Compound; Symmetry; Case; Method; Remark; Result
reaction Mo(PhMe)2(g) + chd(g) → Mo(s) + cyclo[CH2CH2CH2CH2CHCH](g) + 7/3 C6H6(g); -; chd: 1,3-cyclohexadiene; ωB97M-V with measured sublimation enthalpies; this method missed its lab check; reaction enthalpy at 298 K -2.28 eV
anatase TiO2 (I41/amd) with Ce on 1.56% of the Ti sites (4.6×10²⁰ cm⁻³); -; periodic array of neutral dopants, at the undoped r2SCAN lattice, no spin-orbit coupling; r2SCAN; not checked against measurements; "mean energy of the Ce f level in the conduction band (above the valence band edge) 3.08 eV; bottom of the Ce f level in the conduction band (above the valence band edge) 2.81 eV; top of the Ce f level in the conduction band (above the valence band edge) 3.30 eV; filling of the Ce f level in the conduction band 0.0 %; share on Ce of the Ce f level in the conduction band 73 %"
ligand-exchange equilibrium [TeO(OH)2(H2O)] + C2H2O4 ⇌ [Te(C2HO4)(OH)3] + H2O in water; -; ligand, in any protonation state: oxalate; LC-ωPBE-D3(BJ)/SMD//B3LYP-D4 with no outer waters; not checked against measurements, and ωB97M-V/SMD's mean absolute error on binding constants is 9.3 log units; decimal logarithm of the equilibrium constant K at 25 °C 5.5
near-interface V_O–Cl defect at Al2O3 on the cation-terminated In0.5Ga0.5As(001) surface; -; 0.1 Å from interface 1 into the In0.5Ga0.5As, whose upper (001) face is cation-terminated and abuts Al2O3; r2SCAN; "one site in one model; includes a wider rearrangement of the stack; not checked against measurements"; "energy cost of removing the bound Cl as a free atom with the Fermi energy at the valence band edge Ev of In0.5Ga0.5As 2.78 eV; chlorine binding energy referenced to the isolated atom (Fermi energy at the center of the In0.5Ga0.5As bandgap, positive if favorable) 2.69 eV; Cl binding energy relative to the gas-phase atom (positive when bound, electron chemical potential at the In0.5Ga0.5As CBM) 2.59 eV"
HfC; Fm-3m; Fe migration by the interstitial mechanism; optB86b-vdW on r²SCAN geometries; -; μ(Fe) at the transition state 0.9 Bohr magnetons
an Al vacancy near the interface of SiO2 on the polar faces of Al0.25Ga0.75N; -; 5.8 Å into the Al0.25Ga0.75N from interface 1, the metal face, (0001), of Al0.25Ga0.75N against SiO2, at a site bonded to 4 N; TASK; "one site in one model; the defect moves or rebonds away from this site; not converged with the cell's size; an unsure charge correction; the same calculation in HSE06 missed its lab check"; effective correlation energy U_eff at charge state +3 1.04 eV
the reaction Rh(C2H4)2(acac)* → Rh(C2H4)(acac)* + C2H4* on Rh(111) precovered with 5.7 NH per nm²; -; 1.57 nm² cell, acac: acetylacetonate; r²SCAN+rVV10//rev-vdW-DF2; "the same calculation in rev-vdW-DF2 missed its lab check on clean surfaces' barriers; the barrier may be far too high, as the path may not begin at the reactant's lowest pose; DFT didn't follow the whole path; the slab's lower magnetic state isn't used; it binds differently on the clean surface; the clean surface's value is doubtful"; transition-state energy relative to that on the clean surface, both referenced to the gas phase 2.16 eV
tetragonal (P42/nmc) ZrO2 with Y on 12.5% of the cation sites and compensating vacancies on 3.12% of the O sites; -; clamped to the polar phase's (001) plane at +2% biaxial strain, in its own lowest orientation, one quasi-random Zr28Y4O62 cell; LDA; "the same calculation in r2SCAN+rVV10 missed its lab check; a more distorted form of the stress-free polar phase is lower; the tetragonal cell is distorted, and is tetragonal only on average"; total energy difference with respect to the Pca2_1 ferroelectric film -21.9 meV per formula unit
hydroxylated monoclinic ZrO2(001) with 7.5 bridging OH per nm²; -; recoil ejection of OH from the surface, T = 0 K, supercell area 1.07 nm², outward normal recoil of the whole OH species, with its O atom 0.48 Å deeper than the topmost atom and 2 O–Zr bonds to the surface; r²SCAN molecular dynamics; not checked against measurements; "estimated outward kinetic energy Ek retained by OH after ejection by a recoil of 7.275 eV 0.11 eV; estimated outward kinetic energy Ek retained by OH after ejection by a recoil of 7.675 eV 0.44 eV; estimated outward kinetic energy Ek retained by OH after ejection by a recoil of 8.43 eV 1.25 eV"
hexagonal La2O3; P-3m1; Hf on La's site next to Y on La's site, charge 0, spin 1/2, about C1 symmetry, nucleus: La with 7 O at 2.37 to 3.14 Å, with the most spin; HSE06; -; "net spin within the atom's Voronoi cell 0.137 electrons; s-projected spin magnetization within the atom's PAW sphere 0.002 electrons; p contribution to the site's PAW-sphere spin magnetisation 0.005 electrons; Nd↑ − Nd↓ in the atom's PAW sphere 0.054 electrons; f-orbital spin population in the atom's PAW sphere 0.013 electrons"
β-Ga2O3; C2/m; Mo on Ga's site, tetrahedral Ga site, charge +1, 2 unpaired electrons, no free-carrier scattering, 1e20 defects/cm³, averaged over directions; HSE06 (partly with r²SCAN force constants) + T-matrix and Boltzmann transport; "the same calculation in r2SCAN missed its lab check on dopants that give free carriers; the defect's scattering is probably a little low; leaves out scattering by the defect's spin or reorientation"; "κ_lat(200 K) 17.3 W/m-K; κ_lat(400 K) 9.04 W/m-K; κ_lat(600 K) 6.32 W/m-K"
the reaction CHCHCCHCH* → CHCHCCHC* + H* on Si-terminated HfSi(210) (axes b < c < a); -; -; optB88-vdW//rev-vdW-DF2; the same calculation in rev-vdW-DF2 missed its lab check; transition-state energy relative to the adsorbed reactant 1.04 eV
Mg1 Se8 Zn7; F-43m; Ga on the Mg site, alloy with an ordered atomic arrangement; r²SCAN with HSE06 band edges + a hydrogenic model with r²SCAN's band mass; "the host's gap may be too narrow; this method missed its lab check"; "trap level Et − Ev (+/0) 2.47 eV; trap depth Ec − Et (+/0) 0.02 eV"
H3PO4-aided water scission of the Si-O bond in Si(OH)3-OH, in the aqueous phase; -; 3 extra explicit H2O, [etchant] = 1 M, second alternative to the lowest path found, associative; ωB97M-V/SMD//B3LYP-D4; this method missed its lab check; free energy of activation ΔG_act (25 °C, max. rise from reactants or any prior minimum) 78.7 kJ mol⁻¹
monoclinic HfO2; -; Sn–Cu complex (Sn_Hf–Cu_i), most stable configuration of each charge state; HSE06; not checked against measurements; "P_min (q = +1, EF at VBM), lowest principal value of the elastic dipole tensor Pij (P > 0 for expansion) 3.9 eV; intermediate principal double-force moment of the defect (elastic dipole, positive = expansive), charge +1, Fermi level at the top of the valence band 11.7 eV; largest elastic dipole eigenvalue at charge +1, Fermi energy at the valence-band maximum (positive if the lattice expands) 12.3 eV"
N1 V1; P-6m2; diffusion of interstitial Ti; PBEsol on r²SCAN geometries; "not checked against measurements; a lower path may be missing"; "in-plane migration barrier, (001) plane 1.14 eV; formation energy of the highest transition state for Ti migration, referenced to bulk Ti 10.14 eV; interstitial migration energy Em along a path that never takes a substitutional site 1.14 eV"
Pd_4 cluster on a 1T-SnS2 monolayer; -; without surface reaction; PBEsol; "the same calculation in r2SCAN+rVV10 missed its lab check; rests on an intact structure that is metastable against reacting with the surface; the flat form isn't level"; energy of the non-flat (heaped or upright) geometry referenced to the flat-lying geometry 1.46 eV
amorphous mixed oxide of indium, gallium and zinc in the atomic proportions 2:1:2; -; "O atom (bonded to 2 In and 1 Ga; 2.80 Å from the defect) at an O vacancy holding one H (charge +1; as H on metal; the missing O was bonded to 1 In, 1 Ga and 1 Zn; nearest metals Ga at 1.9 Å, Zn at 2.2 Å, Zn at 2.7 Å, In at 3.0 Å and Ga at 3.7 Å)"; HSE06 on r²SCAN geometries; "such values missed their lab check; a learned potential made the glass"; ¹⁷O quadrupole coupling constant (C_Q) 5.93 MHz
a-HfO2/a-SiO2 between TiN(001) electrodes with 1.7 extra O atoms per nm²; -; "O atom (bonded to 2 Si at 1.59 to 1.66 Å with an angle of 166°; 2.2 Å from the defect's centre; 4.0 Å into the amorphous SiO2 from the electrode's outer plane) at an O vacancy (2.0 Å into the amorphous SiO2 from the electrode's outer plane) in a stack"; LAK ΔSCF on r²SCAN geometries; "atoms' shifts narrowly missed their lab check; one small model of the interface; the stack has a lower, rebuilt form; the shift's zero is unsure by a few tenths of an eV; includes this model's interface dipole"; ΔEB(O 1s) relative to the mean EB 3 to 5.5 Å from the metal in amorphous HfO2 without the defect 0.32 eV
F adsorbed on clean Cu(100), coverage 11.8 nm⁻²; -; cell area 1.01 nm²; rev-vdW-DF2//r²SCAN+rVV10; "a rebuilt layer, which a real surface needn't reach; r2SCAN+rVV10 missed its lab check on level shifts"; "WF 6.77 eV; work function shift with respect to the unmodified surface 2.01 eV"
isolated Co atom adsorbed on Ru(0001) covered by two pseudomorphic Ir overlayers; -; -; PBEsol; "the same calculation in r2SCAN+rVV10 missed its lab check on metal adatoms; the added element's arrangement is assumed"; adatom binding energy relative to the free atom (negative = bound) -4.855 eV
clean p(2×2)-reconstructed Ge(100) surface with asymmetric dimers; -; "band of the Ge-N stretch of N bonded to two C and Ge (the higher in wavenumber of 2 such; one mode per cell) at the reacting site after the step Hf(NEtMe)4 → Hf(NEtMe)3* + NEtMe*, simulation cell of 1.3 nm²"; r²SCAN+rVV10; "not checked against measurements; the product may have lower forms"; IR band intensity per simulation cell (electric field along the surface normal) 2.3 km/mol
Si-Si bond oxidation by H2O2 in water (silicon cluster model Si(OH)3-Si(SiH3)3); -; 3 additional explicit water molecules, 1 M etchant, stepwise oxidation; ωB97M-V/C-PCM//B3LYP-D4; this method missed its lab check; "free energy of activation ΔG_act (25 °C, max. rise from reactants or any prior minimum) 100.1 kJ mol⁻¹; log10 of the Eyring rate constant per bond (s⁻¹) at 25 °C and 1 M etchant -4.7"
underdense amorphous InGaZnO4 of density 4.75 g/cm³; -; "Zn atom (neighbours O at 1.89, 1.90, 2.03 and 2.04 Å; nearest metal In at 2.87 Å; 7.02 Å from the defect) at an O vacancy holding one H (charge 0; as H on metal; the missing O was bonded to 1 In, 1 Ga and 1 Zn; nearest metals In at 2.1 Å, Zn at 2.1 Å, Ga at 3.0 Å, Ga at 3.5 Å and Zn at 3.7 Å)"; LAK on r²SCAN geometries; "a learned potential made the glass; this form is never the stable one in HSE06"; "s-projected atomic spin population (PAW sphere) 0.001 electrons; p spin population ρp inside the atom's PAW sphere 0.002 electrons; d component of the site-projected spin magnetisation (PAW sphere) 0.004 electrons"
O1 Zn1; -; vacancy–H complex (V_Zn–H_i), overall spin moment 2 μB when the defect charge is +1, 1 μB when it is 0; DD-r²SCAN; such values missed their lab check; "reorganization energy in charge state +1, from the optimized geometry of charge state 0 0.74 eV; Huang-Rhys parameter for charge state +1, from the relaxed geometry of charge state 0 25; ħω_eff, charge state q = +1, along the +1/0 configuration coordinate 24 meV; reorganization energy in charge state 0, from the optimized geometry of charge state +1 0.99 eV; Huang-Rhys parameter for charge state 0, from the relaxed geometry of charge state +1 32; ħω_eff, charge state q = 0, along the +1/0 configuration coordinate 27 meV"
amorphous oxide of Ga and Zn in the atomic ratio 2:1; -; "O atom (bonded to 2 Ga and 2 Zn; to 2 Ga and 1 Zn without the defect; 3.75 Å from the defect) at an O vacancy with one H 2.0 Å away (charge -1; as H on metal; the missing O was bonded to 2 Ga and 2 Zn; the metals nearest to the vacant site are Ga at 1.5 Å, Zn at 1.6 Å, Ga at 2.0 Å, Zn at 2.7 Å and Zn at 2.8 Å)"; r2SCAN; "such values missed their lab check; a learned potential made the glass; metals trap two of the electrons; the sign means little, as η is near 1"; "¹⁷O quadrupole coupling constant (C_Q) -3.14 MHz; quadrupolar asymmetry 0.92"
a free-standing (110) film of 6 cation layers cut from rutile (P42/mnm) TiO2; -; 2×1 cell, bare, doped with 1 Ca for Ti and 1 O vacancy per 38 Å² cell, dopants in the outermost cation layer; r²SCAN+rVV10; not checked against measurements; "⟨ECoN⟩ of Ca 6.4; mean distance from Ca to its bonded neighbours 2.449 Å; average q_Bader(Ca) 1.64 e; shortest Ca–V_O distance 1.47 Å; average change in bond vectors far from the dopants 0.02 Å"
Si3N4 on polar GaN surfaces; -; "N atom (bonded to 3 Ga at 1.81 to 1.89 Å; 2.7 Å from the defect's centre; 1.2 Å into the GaN from the interface at the N face (000-1) of GaN) at an N vacancy (charge +3; 3.3 Å into the GaN from the interface at the N face (000-1) of GaN) in a stack"; r²SCAN ΔSCF on HSE06 geometries; "atoms' shifts narrowly missed their lab check; one small model of the interface; a final state kept from drawing electrons into an empty level"; ΔEB(N 1s) relative to the same atom in the defect-free system 1.58 eV
HF together with H3O⁺ cleaving the Si–H bond of Si(SiH3)(OH)2–H in water, a silicon cluster model; -; associative alternative to the most favorable pathway found, 1 M etchant as a preformed complex, 3 added explicit waters; ωB97M-V/SMD//B3LYP-D4; this method missed its lab check; free energy of activation ΔG_act (25 °C, max. rise from reactants or any prior minimum) 68.3 kJ mol⁻¹
wurtzite AlN; P63mc; Ga on Al's site next to Li on Al's site, charge -1, spin 1/2, about Cs symmetry, nucleus: N with 4 Al at 1.89 to 1.91 Å, 2.88 Å from the atom with the most spin, mean of 2 alike; r²SCAN on HSE06 geometries; in a test radical the isotropic part was over 25% off the all-electron value; "a_iso(¹⁴N) 4.60 MHz; ¹⁴N dipolar HFCC A_dip (A∥ = A_iso + 2A_dip) 2.58 MHz"
amorphous mixed oxide of indium, gallium and zinc in the atomic proportions 2:3:1; -; O atom (bonded to 2 Ga and 2 Zn at 1.84 to 2.34 Å), quenched structure 3, no defects; r²SCAN with semicore states; "such values missed their lab check; a learned potential made the glass"; ¹⁷O quadrupole coupling constant (C_Q) -3.29 MHz
Al5 W1; P6_322; O–vacancy complex (O_i–V_Al), vacancy on the 2d Al site, in a hole beside the vacant site; r2SCAN; probably only metastable against splitting into two defects; "relaxation volume V_rel calculated with a supercell of 216 lattice sites 5.8 Å^3; d_min(defect–Al) 1.77 Å; offset of the O atom from the centre of the vacant lattice site 2.20 Å"